DFT results

spin-polarised G0W0 from r²SCAN (with r²SCAN+U's spin-orbit coupling added) gives LiNiSbO4 (Imma) (start: r²SCAN) a band gap by G0W0 from r2SCAN with spin-orbit coupling of 3.34 eV, a splitting of the conduction edge between the spins by G0W0 from r2SCAN with spin-orbit coupling of 0.00 eV and a margin from the conduction edge up to the lowest empty d level by G0W0 from r2SCAN with spin-orbit coupling of 1.62 eV.

spin-polarised G0W0 from r²SCAN (with r²SCAN+U's spin-orbit coupling added) gives SrNi2(AsO4)2 (R-3) (start: r²SCAN) a band gap by G0W0 from r2SCAN with spin-orbit coupling of 4.31 eV, a splitting of the conduction edge between the spins by G0W0 from r2SCAN with spin-orbit coupling of 0.00 eV and a margin from the conduction edge up to the lowest empty d level by G0W0 from r2SCAN with spin-orbit coupling of 0.56 eV.

spin-polarised G0W0 from r²SCAN (with r²SCAN+U's spin-orbit coupling added) gives AlVO3 (R-3) (start: r²SCAN) a band gap by G0W0 from r2SCAN with spin-orbit coupling of 1.58 eV, a splitting of the conduction edge between the spins by G0W0 from r2SCAN with spin-orbit coupling of 0.00 eV and a margin from the conduction edge up to the lowest empty d level by G0W0 from r2SCAN with spin-orbit coupling of 0.00 eV.

spin-polarised G0W0 from r²SCAN (with r²SCAN+U's spin-orbit coupling added) gives Ruddlesden-Popper Sr3Fe2O6 (start: r²SCAN) a band gap by G0W0 from r2SCAN with spin-orbit coupling of 2.70 eV, a splitting of the conduction edge between the spins by G0W0 from r2SCAN with spin-orbit coupling of 0.00 eV and a margin from the conduction edge up to the lowest empty d level by G0W0 from r2SCAN with spin-orbit coupling of 0.00 eV.